HSE predicts that tetragonal ordered Mg<sub>0.2</sub>Hg<sub>0.8</sub>S<sub>0.2</sub>Te<sub>0.8</sub> (space group I-4m2) has a formation energy per atom of -0.41 eV atom⁻¹.

MS-B86bl predicts that orthorhombic intermetallic PtIrNi<sub>2</sub>Al<sub>4</sub> (space group Pmm2) has a formation energy per atom of -0.84 eV atom⁻¹.

r²SCAN gives rhombohedral ZnAlAsSe (space group R3m) a formation energy per atom of -0.74 eV atom⁻¹.

r²SCAN gives tetragonal intermetallic YSc<sub>3</sub>Pd<sub>4</sub> (space group P4/mmm) a formation energy per atom of -0.91 eV atom⁻¹.

GGA-PBEsol predicts that Pt3SiGe (space group Cmcm) has a formation energy per atom of -0.59 eV atom⁻¹.

HSE gives orthorhombic Ga<sub>3</sub>BNAs<sub>3</sub> (space group Pmm2) a formation energy per atom of -0.12 eV atom⁻¹.

DFT-LDA gives TaMo3CN (space group Cm) (remark: doubtful: it includes the strain energy of another functional's geometry) a formation energy per atom of -0.41 eV atom⁻¹.

RPA@r2SCAN predicts that TiSi3C4 (space group P-4m2) has a formation energy per atom of -0.19 eV atom⁻¹.

r²SCAN gives rhombohedral magnesium copper selenide (MgCu<sub>2</sub>Se<sub>2</sub>) (space group R-3m) a formation energy per atom of -0.62 eV atom⁻¹.

MS-PBEl predicts that trigonal tungsten cadmium indium fluoride (WCdInF<sub>6</sub>) (space group P312) (remark: doubtful: it relaxed to a cell whose proportions differ from the given one's by over 8%) has a formation energy per atom of -1.76 eV atom⁻¹.

GGA-PBEsol gives WMn2Si (space group Fm-3m) a formation energy per atom of -0.36 eV atom⁻¹.

optB88-vdW predicts that In2Al3As4Sb (space group R3m) (remark: doubtful: it includes the strain energy of another functional's geometry) has a formation energy per atom of -0.34 eV atom⁻¹.